DFT results

According to PW91, PbSnBa2As2I2 in Pmm2, orthorhombic (superlattice with a 1 + 1 repeat) (remark: doubtful: it includes the strain energy of another functional's geometry) has a ΔH_f of -0.72 eV/atom.